Calculated properties

rev-vdW-DF2//r2SCAN+rVV10 predicts that the reaction O-GaEt2* + N2O → O-GaEt(OEt)* + N2 (oxidant's insertion; following O-H* + GaEt3 → O-GaEt2* + C2H6; the grafted Ga is bonded to one O and one OH of the surface) on α-cristobalite SiO2(101) with a single-silanol density of 4.9 nm⁻² (1.63 nm² cell) (remark: not checked against measurements) has an activation barrier (from the adsorbed state) of 1.68 eV, a transition-state energy (relative to the separated reactants) of 1.47 eV, a reverse barrier (from the adsorbed products) of 4.57 eV and an overall barrier (largest rise from any state to a later one, desorption included) of 1.68 eV.